Formula & Space group & System & Method & Softest optical mode frequency at q = 0 (negative if unstable) [cm-1] \\
\hline
scandium indium aluminum nitride Sc2InAl3N6 & P-3m1 & - & HSE06 hybrid DFT & 97.18 \\
GaAsSe4 & P-42c & - & PET-OMat-S+D3(BJ) (machine-learned potential) & 42.75 \\
intermetallic RuAl2 & I4/mmm & -1.5% uniaxial strain along [110] & GAM & 280.5 \\
KMnSe2 & I-4m2 & - & PET-OMat-S (machine-learned potential) & 58.45 \\
intermetallic Ti3MoIr2 & Cmmm & +1% biaxial strain in the (001) plane, other dimensions held & r2SCAN meta-GGA & 107.4 \\
sodium telluride Na2Te5 & C2/m & - & DFT (PBEsol) & 17.08 \\
intermetallic MgTiGa2 & P4/mmm & - & DFT (PBEsol) & 145.9 \\
Ga3Al2PAs4 & R3m & - & PET-OMat-S+D3(BJ) (machine-learned potential) & 43.74 \\